Calculations on ordered Mg0.5Zn0.5Se [Pmn21, #31] with HSE06@PBE yield a calculated direct gap Eg,dir of 2.913 eV.